{"formula": "As₄Ba₃Sn", "sg": "Pnma", "case": "119Sn Mössbauer resonance", "xc": "r2SCAN+rVV10", "Sn IS vs. CaSnO₃ or SnO₂ [mm/s]": 1.81, "QS(Sn) [mm/s]": -0.62, "principal component of the electric field gradient at the tin site [×10²¹ V/m²]": 6.85, "electric field gradient asymmetry η at the tin nucleus": 0.80}
{"formula": "Na2PdSnF8", "sg": "P-1", "case": "119Sn Mössbauer spectrum", "xc": "r2SCAN meta-GGA", "Sn IS vs. CaSnO₃ or SnO₂ [mm/s]": -0.24, "QS(Sn) [mm/s]": -1.18, "principal component of the electric field gradient at the tin site [×10²¹ V/m²]": 14.0, "electric field gradient asymmetry η at the tin nucleus": 0.35}
{"formula": "In₃Ir₂SnSr₂", "sg": "Cm", "case": "119Sn Mössbauer resonance", "xc": "r2SCAN meta-GGA", "Sn IS vs. CaSnO₃ or SnO₂ [mm/s]": 1.79, "QS(Sn) [mm/s]": -1.09, "principal component of the electric field gradient at the tin site [×10²¹ V/m²]": 13.0, "electric field gradient asymmetry η at the tin nucleus": 0.24}
{"formula": "Ba2Pd3Ga4Sn", "sg": "P-4m2", "case": "119Sn Mössbauer spectrum", "xc": "r2SCAN meta-GGA", "Sn IS vs. CaSnO₃ or SnO₂ [mm/s]": 1.96, "QS(Sn) [mm/s]": 1.04, "principal component of the electric field gradient at the tin site [×10²¹ V/m²]": -12.5, "electric field gradient asymmetry η at the tin nucleus": 0.00}
{"formula": "Ba₄Ga₅SnSr", "sg": "P6̄m2", "case": "119Sn Mössbauer resonance", "xc": "r2SCAN meta-GGA", "Sn IS vs. CaSnO₃ or SnO₂ [mm/s]": 1.88, "QS(Sn) [mm/s]": 0.10, "principal component of the electric field gradient at the tin site [×10²¹ V/m²]": -1.24, "electric field gradient asymmetry η at the tin nucleus": 0.00}
{"formula": "BrCsI₂Sn perovskite", "sg": "P4/mmm", "case": "119Sn Mössbauer resonance", "xc": "r2SCAN+rVV10", "Sn IS vs. CaSnO₃ or SnO₂ [mm/s]": 3.86, "QS(Sn) [mm/s]": -0.10, "principal component of the electric field gradient at the tin site [×10²¹ V/m²]": 1.23, "electric field gradient asymmetry η at the tin nucleus": 0.00}
{"formula": "CdCsRbSn", "sg": "P2₁/m", "case": "119Sn Mössbauer resonance", "xc": "r2SCAN meta-GGA", "Sn IS vs. CaSnO₃ or SnO₂ [mm/s]": 2.07, "QS(Sn) [mm/s]": 0.44, "principal component of the electric field gradient at the tin site [×10²¹ V/m²]": -4.92, "electric field gradient asymmetry η at the tin nucleus": 0.74}
{"formula": "Mg₃O₇Sn₂", "sg": "Cmc2₁", "case": "119Sn Mössbauer resonance", "xc": "r2SCAN meta-GGA", "Sn IS vs. CaSnO₃ or SnO₂ [mm/s]": 0.11, "QS(Sn) [mm/s]": -0.38, "principal component of the electric field gradient at the tin site [×10²¹ V/m²]": 4.08, "electric field gradient asymmetry η at the tin nucleus": 0.86}
{"formula": "AsRh₂SnSr", "sg": "P4/nmm", "case": "119Sn Mössbauer resonance", "xc": "r2SCAN meta-GGA", "Sn IS vs. CaSnO₃ or SnO₂ [mm/s]": 1.66, "QS(Sn) [mm/s]": 1.06, "principal component of the electric field gradient at the tin site [×10²¹ V/m²]": -12.7, "electric field gradient asymmetry η at the tin nucleus": 0.00}
{"formula": "Au₂Mg₇Sn", "sg": "I4/mmm", "case": "119Sn Mössbauer resonance", "xc": "r2SCAN meta-GGA", "Sn IS vs. CaSnO₃ or SnO₂ [mm/s]": 1.96, "QS(Sn) [mm/s]": 0.19, "principal component of the electric field gradient at the tin site [×10²¹ V/m²]": -2.23, "electric field gradient asymmetry η at the tin nucleus": 0.00}
{"formula": "Y5Ir4Sn", "sg": "P4/mmm", "case": "119Sn Mössbauer spectrum", "xc": "r2SCAN meta-GGA", "Sn IS vs. CaSnO₃ or SnO₂ [mm/s]": 2.10, "QS(Sn) [mm/s]": 1.58, "principal component of the electric field gradient at the tin site [×10²¹ V/m²]": -19.1, "electric field gradient asymmetry η at the tin nucleus": 0.00}
{"formula": "LaPt4Sn", "sg": "F-43m", "case": "119Sn Mössbauer spectrum", "xc": "r2SCAN meta-GGA", "Sn IS vs. CaSnO₃ or SnO₂ [mm/s]": 2.55, "QS(Sn) [mm/s]": 0.00}